{"compound": "gaseous ZrCl4(SMe2)⁻", "system": "doublet, anion of: tetrachloro(dimethyl sulfide)zirconium", "method": "ωB97X-D3(BJ)", "widest Cl–Zr–S angle [degrees]": 170}